the gas-phase insertion reaction of SiF$_2$ with SnCl$_4$ giving Sn(SiClF$_2$)Cl$_3$ was studied in transition-state theory with Eckart tunneling on ωB97M-V//ωB97X-D3(BJ) (remark: this method missed its lab check on rates; may be far slower at low pressure), where its log10 of the rate constant in cm³ molecule⁻¹ s⁻¹ (100 °C, high-pressure limit) equals -16.7, its log10 of the rate constant in cm³ molecule⁻¹ s⁻¹ (200 °C, high-pressure limit) equals -16.2, its log10 of the rate constant in cm³ molecule⁻¹ s⁻¹ (300 °C, high-pressure limit) equals -15.8 and its log10 of the rate constant in cm³ molecule⁻¹ s⁻¹ (400 °C, high-pressure limit) equals -15.5.